compound  symmetry  system  theory  ionization potential [eV]
monoclinic TaAlO₄ (001)  #12  12.4 Å thick film  WC  6.90